formula	system	method	remark	binding energy of the Co 2p3/2 photoemission line (zero at the Fermi level, calibrated using one measured line) [eV]
clean Co(0001)	surface Co atom (bonded to 9 Co, and to 2 C and Co of the adsorbate; 0.3 Å above the adsorbate-free surface's top heavy atom) beside the adsorbed product of the step CCTBA → CO* + C11H10Co2O5* (CCTBA dissociates at its Co-C bond), adsorbed at an areal density of 1.19/nm²	r²SCAN ΔSCF on r²SCAN+rVV10 geometries	its lab check passed, but had no case like this; its calibration, in a metal, may not carry over; the product may have lower forms; about the mean of a spin-split line	778.09